DFT results

Task: estimate the PBEsol result for Co2Ni8Zn(100) (space group C2/m) (18.2 Å film).
Answer: mean density of states in a window of roughly ±0.2 eV centred on EF 1.227 states/eV per atom, spin polarization ratio near the Fermi energy -70.13 % and largest local magnetic moment (spin contribution) 1.986 μB

Task: estimate the PBEsol result for RuRh3 (space group I4/mmm).
Answer: mean density of states in a window of roughly ±0.2 eV centred on EF 1.149 states/eV per atom, Voigt–Reuss–Hill shear modulus 189.4 GPa, aggregate Young's modulus Y (VRH) 471.8 GPa, elastic stiffness coefficient c11 500.7 GPa, elastic stiffness coefficient c12 213.5 GPa and elastic stiffness coefficient c13 214.2 GPa

Q: What does HSE06 give for HfNbMnCo (space group F-43m)?
A: The mean density of states in a window of roughly ±0.2 eV centred on EF is 0.361 states/eV per atom, the spin polarization ratio near the Fermi energy is 44.44 % and the largest local magnetic moment (spin contribution) is 1.737 μB.

Q: What does LDA give for TiMnIrZn(110) (space group F-43m) (4.2 Å film) (remark: doubtful)?
A: The mean density of states in a window of roughly ±0.2 eV centred on EF is 0.988 states/eV per atom, the spin polarization ratio near the Fermi energy is -44.45 % and the largest local magnetic moment (spin contribution) is 3.236 μB.